Calculated properties

Calculations on a germanium-for-arsenic substitution (Ge_As) in Co2CaAs2 [I4/mmm] (10% Ge-doped) with DFT (PBEsol) yield a density of states within about 0.4 eV of the Fermi level of 0.670 states/eV per atom, a net spin moment of the cell of 6.235 μB and a largest spin moment on one atom of 0.644 μB. Calculations on Sn4CuAg11 [Fmm2] with optB86b-vdW yield a density of states within about 0.4 eV of the Fermi level of 0.278 states/eV per atom. With revTPSS, we obtain for a neutral platinum vacancy defect (Vac_Pt) in Al3CuNiPt [P4mm] (24-atom host supercell) a density of states within about 0.4 eV of the Fermi level of 0.290 states/eV per atom. With DFT (PBEsol), we obtain for a neutral Au vacancy in Au2Ag [Immm] (27-atom cell) a density of states within about 0.4 eV of the Fermi level of 0.244 states/eV per atom. Calculations on In2Te2S [Cm] with r2SCAN meta-GGA yield a density of states within about 0.4 eV of the Fermi level of 0.069 states/eV per atom. Calculations on a neutral S vacancy (site 5 of 5) in Nb2W2S5Se3 [P3m1] (36-atom cell) with DFT-LDA yield a density of states within about 0.4 eV of the Fermi level of 0.411 states/eV per atom. Calculations on RhLaSi3 [I4mm] with DFT (PBE) (remark: doubtful: the average over energy may be far from the value at the Fermi level itself, and can even change the other way) yield a density of states within about 0.4 eV of the Fermi level of 0.322 states/eV per atom. With DFT (PBEsol), we obtain for AlRuTi2 [P4/mmm] (remark: doubtful: the average over energy may be far from the value at the Fermi level itself, and can even change the other way) a density of states within about 0.4 eV of the Fermi level of 0.807 states/eV per atom. Calculations on CaCu5-type Cu5La with DFT (PBE) yield a density of states within about 0.4 eV of the Fermi level of 0.619 states/eV per atom. With r2SCAN meta-GGA, we obtain for a neutral tin vacancy defect (Vac_Sn) in Si2GeSn [P-6m2] (32-atom host supercell) a density of states within about 0.4 eV of the Fermi level of 0.213 states/eV per atom. With WC, we obtain for L12 Pt3Ga [Pm-3m] a density of states within about 0.4 eV of the Fermi level of 0.596 states/eV per atom. Calculations on an aluminum-for-tin substitution (Al_Sn) in SnTiS2Se2 [P2/m] (1/4 substitution) with PBE+D3(BJ) yield a density of states within about 0.4 eV of the Fermi level of 0.292 states/eV per atom. Calculations on TiZrSi4 [P2/c] with r2SCAN meta-GGA yield a density of states within about 0.4 eV of the Fermi level of 0.339 states/eV per atom. Calculations on a palladium-for-gold substitution (Pd_Au) in SnCo2Au [P-6m2] (25% Pd-doped) with DFT (PBEsol) yield a density of states within about 0.4 eV of the Fermi level of 1.126 states/eV per atom, a spin polarisation near the Fermi level of -58.90 %, a net spin moment of the cell of 9.78 μB and a largest spin moment on one atom of 1.236 μB. With PW91, we obtain for a neutral Ta vacancy in TaNbRu6 [C2/m] (32-atom cell) a density of states within about 0.4 eV of the Fermi level of 1.146 states/eV per atom. With SCAN, we obtain for MoGeSi [I4mm] a density of states within about 0.4 eV of the Fermi level of 0.147 states/eV per atom. Calculations on a phosphorus-for-tellurium substitution (P_Te) (next to 3 Ge and 3 Sb) in Ge2SbGaTe5 [P3m1] (20% P-doped) with rev-vdW-DF2 yield a density of states within about 0.4 eV of the Fermi level of 0.403 states/eV per atom. With MS2, we obtain for a neutral boron vacancy defect (Vac_B) in antifluorite diberyllium boride (48-atom host supercell) a density of states within about 0.4 eV of the Fermi level of 0.232 states/eV per atom. Calculations on Hf2ZrSe3Te3 [Cm] with optB88-vdW yield a density of states within about 0.4 eV of the Fermi level of 0.172 states/eV per atom. With rev-vdW-DF2, we obtain for MoSnSe4 [P-6m2] a density of states within about 0.4 eV of the Fermi level of 0.320 states/eV per atom. With DFT (PBEsol), we obtain for a neutral Hf vacancy (site 2 of 3) in Hf3WAl2C2 [P3m1] (32-atom cell) a density of states within about 0.4 eV of the Fermi level of 0.462 states/eV per atom. Calculations on an aluminum-for-silicon substitution (Al_Si) (10-fold site) in TiZrGe2Si2 [C2] (25% Al-doped) with DFT (PBEsol) yield a density of states within about 0.4 eV of the Fermi level of 0.438 states/eV per atom. Calculations on neutral silicon on the germanium site (Si_Ge) (site 7 of 7) in Sn4Ge7Si [P3m1] (36-atom host supercell) with DFT (PBEsol) yield a density of states within about 0.4 eV of the Fermi level of 0.152 states/eV per atom. With r²SCAN+SOC, we obtain for HgCuBa2S4 [P4/mmm] (remark: doubtful) a density of states within about 0.4 eV of the Fermi level of 0.115 states/eV per atom.